Compound; Case; Method; d(As–Te) for the 4 closest Te atoms [Å]; As–Te stretching force constant for the 4 nearest Te neighbors [eV/Å²]
sphalerite zinc telluride; arsenic at the zinc position (AsZn), charge state +1; r2SCAN meta-GGA; 2.80; 3.0